Calculated properties

When the etch step *Zr + *OH + HF(g) + HF(g) → *Zr-F + HF(g) + H2O(g) (HF turning OH into H2O, with a second HF as the proton's relay) on hydroxylated monoclinic ZrO2(001) with 7.5 bridging OH per nm² (supercell cross-section 1.07 nm²) is calculated with HSE06-D3(BJ)//r2SCAN+rVV10 (remark: not checked against measurements; a better way to the gas may need less; no saddle was found; the barrier from the intact adsorbed state is unknown), the effective barrier (largest energy rise from an earlier to a later state along the pathway, including desorption) is 1.83 eV.

When the reaction CuCl* → Cu* + Cl* on Al-terminated θ-CuAl2(001) precovered with 6.2 C2H5 per nm² (cell cross-section 1.46 nm^2) is calculated with RPBE//rev-vdW-DF2 (remark: this method puts whole depositions too far uphill; the surface itself rearranges; the layer rearranges into a lower form than its reference; an adsorbed atom has sunk below the surface; the layer has a lower arrangement that the search missed), the reaction energy with each species adsorbed separately is -0.47 eV.

When Ba on Hf's site next to F on O's site in monoclinic HfO2 (space group P21/c) (charge -3, on the O site with 3 Hf at 2.04 to 2.14 Å, atom: F with 2 Hf at 2.04 to 2.28 Å, 3 O at 2.26 to 2.58 Å and 1 Ba at 2.51 Å, part of the defect) is calculated with r2SCAN, the ground-state Bader charge of F is -0.81 e.

We ran HISS on O_i near the SiO2/Si0.75Ge0.25(110) interface, Si0.75Ge0.25 coherently strained to Si (site in a-SiO2 at 3.3 Å from interface no. 1, coordinated by 2 Si in the 0 state and by 2 Si in the -2 state) (remark: one site in one model; shallow levels aren't counted; its rebonding leaves an atom further out short of a bond) and found that its lowest-energy charge state with the Fermi level at the Si0.75Ge0.25 valence band edge is 0.00 e and its charge state with the lowest formation energy for EF at the CBM of Si0.75Ge0.25 is -1 e.

When subsurface hydrogen occupying an interstitial position in Mo(111) (adsorbate density 9.7 H nm⁻² (5/cell), lowest-energy subsurface position of the weakest-bound atom for depths down to 2.15 Å, remaining adsorbates on the surface) is calculated with rev-vdW-DF2, the height h of H above the top atoms of the bare surface is -2.84 angstrom, the closest hydrogen–molybdenum contact distance is 1.84 angstrom, the distance between H and its nearest H neighbour in the adsorbed layer is 3.14 angstrom and the Bader net atomic charge Q(H) is -0.47 e.

We ran RPBE ΔSCF on r2SCAN+rVV10 geometries on a C atom (bonded to O and 2 C, and to Ta of the surface) of intact adsorbed acetone on clean c-TaN(100) with a distorted structure (areal coverage of 0.65 per square nanometer) (remark: its lab check passed, but had no case like this; the thin slab distorts; the surface is metastable, as it has a lower form; the slab is probably too thin, so it may be 0.4 eV off) and found that its C 1s BE (vs. EF, one-point calibration to experiment) is 285.01 eV.

We ran LAK + Landauer transport on Si-doped Σ7 (111) twist grain boundary in fcc Cu (occupying Cu lattice sites, 0.86 solutes per nm²) (remark: the same calculation in r2SCAN missed its lab check on pure metals' clean boundaries; the solute changed the boundary's structure; may not be converged) and found that its RA_doped − RA_clean is 0.005 fΩ m², its AR is 0.110 fΩ m², its average probability of electron reflection is 10.9 % and its Landauer conductance per unit cross-sectional area is 0.9936 ×10¹⁵ S/m².

When an adsorbed H atom on the Si-terminated TaSi2(10-12) surface precovered with 6.5 I atoms/nm² (cell cross-section 1.53 nm^2) is calculated with rev-vdW-DF2 (remark: the surface itself rearranges; the search may have missed a lower arrangement of the layer), the shortest H–Ta bond length between adsorbate and surface is 1.91 angstrom.

When an aluminum–antimony defect pair (Al_Sn–Sb_Sn) in rutile tin(IV) oxide (space group P4_2/mnm) (charge +1, spin 1/2, about C1 symmetry, nucleus: O with 1 Al at 2.12 Å and 2 Sn at 2.22 Å, with the most spin) is calculated with PBEsol on HSE06 geometries, the isotropic hyperfine interaction with the oxygen-17 nucleus is -18.1 MHz, the ¹⁷O dipolar hyperfine coupling T (A∥ = a_iso + 2T) is -68.8 MHz, the ¹⁷O quadrupolar coupling constant CQ is -3.41 MHz and the spin-up minus spin-down electron count in the atom's Voronoi cell is 0.482 electrons.

When SiF2I2(a) → SiFI2(a) + F(a) on Ti5Si3(0001)-Si/Ti is calculated with r2SCAN+rVV10//rev-vdW-DF2 (remark: the same calculation in rev-vdW-DF2 missed its lab check; run without spin, with rev-vdW-DF2's change with spin added; the program warned about an electronic state; an adsorbate has partly split; the barrier may be too low, as DFT didn't follow the whole path; it probably has a faster way to split), the activation barrier relative to the adsorbed reactant is 0.27 eV.

We ran LAK ΔSCF on r2SCAN geometries on the nearest metal to an H on metal at an O vacancy holding one H (charge -1; with two electrons trapped on metals) in amorphous InGaZnO4 of low density (5.53 g/cm³) (remark: not checked against measurements; a learned potential made the glass; without the cell's charged background, about 0.2 eV higher per unit of positive charge; some sites may ionize in a larger cell; some sites aren't minima in HSE06; some sites include a lasting rearrangement of the glass; most sites are probably less stable than at charge +1) and found that its ΔEB(Ga 2p) relative to the Ga average in the defect-free film (mean of 15 sites where the atom is Ga) is -0.02 eV, its minimum Ga 2p core-level binding-energy shift over 15 Ga sites (relative to the Ga mean in the defect-free film) is -0.47 eV and its ΔBE(Ga 2p) relative to the Ga mean in the defect-free film (max of 15 Ga sites) is 0.84 eV.

When an O atom (bonded to 1 In and 2 Ga; 3.82 Å from the defect) at interstitial H (charge +1; as a hydroxyl; nearest metals Ga at 2.5 Å, Ga at 2.5 Å, Zn at 2.6 Å, In at 2.7 Å and In at 2.7 Å) in amorphous In-Ga-Zn oxide (In:Ga:Zn = 2:1:2) is calculated with r2SCAN (remark: not checked against measurements; a learned potential made the glass; includes a lasting rearrangement of the glass; without the cell's charged background, about 0.2 eV higher per unit of positive charge; with the core hole its sign may differ), the O 1s BE shift (initial state only) vs. mean O BE of the defect-free film is 0.41 eV and the O 1s BE shift (initial state only, same atom, defective minus pristine) is 0.17 eV.